| formula | space group | case | theory | remark | result |
|---|---|---|---|---|---|
| α-Al2O3 | - | wavelength: 193, thickness: 2000, diameter: 80, bias: 5, gap: HSE06, bands: semilocal, hole mobility: 3 | a device simulation on DFT inputs | with an input set by hand | hole mobility in the photodiode 3.0 cm² V⁻¹ s⁻¹ |
| Fe7Pd6 | Pbam | - | phonons alone in PBEsol, with the spins held in order, at 300 K | - | electronic mean free path ℓ (300 K, phonon scattering only) 30.6 nm; electron-phonon resistivity ρe-ph at room temperature 9.50 μΩ cm |